{"compound": "vacuum-separated HfO₂ (100) slab containing 6 cation planes and constructed from the non-centrosymmetric orthorhombic structure (space group Pca2_1)", "system": "polar c axis, coverage of 2 NH₃ per 25 Å² on each face", "method": "PBEsol on r2SCAN+rVV10 geometries", "remark": "not checked against measurements", "parent bulk phase energy with the monoclinic (P21/c) bulk set to zero [meV per cation]": 60.0}
{"compound": "isolated slab with 8 metal-atom layers built from bulk non-polar Pbcn ZrO₂ in the (001) orientation", "system": "hkl relative to a 5.0 Å × 5.6 Å × 5.2 Å cell, unpassivated", "method": "r2SCAN on r2SCAN+rVV10 geometries", "remark": "not checked against measurements", "parent bulk phase energy with the monoclinic (P21/c) bulk set to zero [meV per cation]": 125.9}
{"compound": "a free-standing (011) film of 8 cation layers cut from polar orthorhombic (Pca21) Hf0.5Zr0.5O2", "system": "polar axis c, Hf and Zr in alternate planes, 1×2 cell, with 3 × (F⁻ added on the positive face and O replaced by F on the negative face) per 75 Å² cell", "method": "one-shot HSE06 on r2SCAN+rVV10 orbitals and geometries", "remark": "not checked against measurements", "parent bulk phase energy with the monoclinic (P21/c) bulk set to zero [meV per cation]": 66.1}